DFT results

Task: estimate the PBEsol on rescaled r²SCAN geometries result for an unsupported Ø 0.58 nm nanowire with [2-1-10] axial orientation, made of tantalum heminitride (Ta<sub>2</sub>N) [P-3m1] (periodic Ta<sub>4</sub>N<sub>2</sub> cell of 6 atoms, current parallel to the wire, at 300 K) (remark: not checked against measurements).
Answer: ballistic conductance G<sub>b</sub> 4.77 G₀, ballistic conductance per unit cross-sectional area 1.43 ×10¹⁵ S/m², per-area ballistic conductance ratio (G/A)/(G/A)_bulk 2.06, conductivity normalised by its bulk value at the same constant τ 1.88 and majority-spin fraction of the ballistic conductance 52 %